Computed values

Formula & System & Method & Remark & Result \\
\hline
(0001)-oriented beta-Si$_{3}$N$_{4}$ with surface concentrations of 6.0 NH$_{2}$/nm2 and 6.0 NH/nm2 & reaction N-Zr(NEtMe)3* + N2H4 → N-Zr(NEtMe)2(NHNH2)* + HNEtMe (co-reactant's ligand exchange; following N-H* + Zr(NEtMe)4 → N-Zr(NEtMe)3* + HNEtMe; the grafted Zr is bonded to one NH and one NH2 of the surface), 1.50 nm² supercell & transition-state theory on rev-vdW-DF2//r2SCAN+rVV10 & r2SCAN+rVV10 missed its lab check on barriers & log10 k for the surface reaction of the adsorbed reactant (k in s⁻¹, 100 °C) -1.2; log10 k for the surface reaction of the adsorbed reactant (k in s⁻¹, 200 °C) 1.8; log10 k for the surface reaction of the adsorbed reactant (k in s⁻¹, 300 °C) 3.7; log10 k for the surface reaction of the adsorbed reactant (k in s⁻¹, 400 °C) 5.1 \\
α-cristobalite SiO$_{2}$(101) with a single-silanol density of 4.9 nm⁻² & reaction Ge-O-H* + AlMe3 → Ge-O-AlMe2* + CH4 (next cycle's ligand exchange; following O-H* + GeCl4 → O-GeCl3* + HCl and then O-GeCl3* + H2O → O-GeCl2(OH)* + HCl and then O-GeCl2(OH)* + H2O → O-GeCl(OH)2* + HCl and then O-GeCl(OH)2* + H2O → O-Ge(OH)3* + HCl; the grafted Ge is bonded to one O of the surface), 1.63 nm² supercell & transition-state theory on r2SCAN+rVV10 & this method missed its lab check on barriers & log10 k for the surface reaction of the adsorbed reactant (k in s⁻¹, 100 °C) 7.2; log10 k for the surface reaction of the adsorbed reactant (k in s⁻¹, 200 °C) 8.4; log10 k for the surface reaction of the adsorbed reactant (k in s⁻¹, 300 °C) 9.3; log10 k for the surface reaction of the adsorbed reactant (k in s⁻¹, 400 °C) 9.9 \\
adsorbate-free (10$\bar{1}$0) surface of wurtzite-type ZnO & reaction Si2Cl6 → SiCl3* + SiCl3* (dissociative adsorption; SiCl3 = trichlorosilyl), 1.34 nm² surface cell & transition-state theory on RPBE//r2SCAN+rVV10 & r2SCAN+rVV10 missed its lab check on barriers & log10 k (s⁻¹) for barrier crossing from the adsorbed state, 100 °C 8.5 \\
otherwise bare Si(001)-(2×1) & reaction GeH3* → GeH2* + H* (decomposition of an adsorbed fragment; the group's H moves to a surface Si atom that is three or more bonds from its site) at the two atoms of one dimer (Si-GeH3 and Ge-H), 2.36 nm² surface cell & transition-state theory on r2SCAN+rVV10 & this method missed its lab check on barriers; a bare dimer is flat rather than buckled in some state; a lower path may exist; a spin crossing wasn't calculated; a structure isn't fully relaxed; may be too high, as neighbouring dimers tilt alike at a saddle & decadic logarithm of the kinetic constant for passing over the barrier, k in s⁻¹, at 400 °C 7.8; decadic logarithm of the kinetic constant for passing over the barrier, k in s⁻¹, at 600 °C 8.9; decadic logarithm of the kinetic constant for passing over the barrier, k in s⁻¹, at 800 °C 9.6; decadic logarithm of the kinetic constant for passing over the barrier, k in s⁻¹, at 1000 °C 10.1 \\
clean Si$_{0.75}$Ge$_{0.25}$(001)-(2×1) surface, pseudomorphically strained to Si (−1.0% strain) & reaction Bi (adatom) + Si (top layer) → Bi (top layer) + Si (adatom) (an adatom's exchange into the top layer), 2.36 nm² surface cell & transition-state theory on r2SCAN+rVV10 & not checked against measurements; one random arrangement of the alloy & decadic logarithm of the kinetic constant for passing over the barrier, k in s⁻¹, at 400 °C 3.4; decadic logarithm of the kinetic constant for passing over the barrier, k in s⁻¹, at 600 °C 5.7; decadic logarithm of the kinetic constant for passing over the barrier, k in s⁻¹, at 800 °C 7.1; decadic logarithm of the kinetic constant for passing over the barrier, k in s⁻¹, at 1000 °C 8.0 \\
amorphous InGaZnO$_{4}$ with 6.9 OH/nm² & reaction O-SiHCl2* + H2O → O-SiHCl(OH)* + HCl (co-reactant's ligand exchange; following O-H* + SiHCl3 → O-SiHCl2* + HCl; the grafted Si is bonded to one O of the surface), 1.16 nm² surface cell & transition-state theory on rev-vdW-DF2//r2SCAN+rVV10 & r2SCAN+rVV10 missed its lab check on barriers; a higher saddle may lie on the way; a lower path may exist; one patch of a glass that a learned potential made & log10 k (s⁻¹) for barrier crossing from the adsorbed state, 300 °C 1.7; log10 k (s⁻¹) for barrier crossing from the adsorbed state, 400 °C 3.2 \\
otherwise adsorbate-free AlSb(110) surface & reaction Cl* + H* → HCl(g) (recombinative desorption) at two bonded surface atoms (Al-Cl and Sb-H), 1.61 nm² surface cell & transition-state theory on rev-vdW-DF2//r2SCAN+rVV10 & r2SCAN+rVV10 missed its lab check on barriers; the products lie above the transition state & decadic logarithm of the kinetic constant for passing over the barrier, k in s⁻¹, at 400 °C 3.5; decadic logarithm of the kinetic constant for passing over the barrier, k in s⁻¹, at 550 °C 5.3; decadic logarithm of the kinetic constant for passing over the barrier, k in s⁻¹, at 700 °C 6.5 \\
otherwise adsorbate-free InAs(110) surface & reaction H* + H* → H2(g) (recombinative desorption) at two top atoms that face each other across a trough (In-H and As-H), 1.57 nm² surface cell & transition-state theory on RPBE//r2SCAN+rVV10 & r2SCAN+rVV10 missed its lab check on barriers & decadic logarithm of the kinetic constant for passing over the barrier, k in s⁻¹, at 400 °C 9.4; decadic logarithm of the kinetic constant for passing over the barrier, k in s⁻¹, at 550 °C 10.0; decadic logarithm of the kinetic constant for passing over the barrier, k in s⁻¹, at 700 °C 10.5 \\